r2SCAN+rVV10 predicts that HfPb9 in P4/mmm has an energy of formation of 0.04 eV/atom.
r²SCAN predicts that CaAu in Cmcm has a net moment of 0.00 μB/atom.
PET-OMAD, harmonic, on a structure that the potential relaxed and DFT didn't predicts that SrInPbH in P3m1 (element: Sr) has a lowest optical phonon at Γ (negative if imaginary) by a learned potential of 85 cm⁻¹, a highest phonon at Γ without the LO shift by a learned potential of 1038 cm⁻¹, a lowest phonon among the waves that double the cell (negative if imaginary) by a learned potential of 19 cm⁻¹, a most imaginary phonon (negative, or 0 if there is none) by a learned potential of 0 cm⁻¹, a top of the phonon spectrum by a learned potential of 1140 cm⁻¹ and a mean phonon frequency by a learned potential of 234 cm⁻¹.
DD-RSH-CAM with spin-orbit coupling predicts that SnGeI4 in P21 has a calculated band gap of 1.67 eV.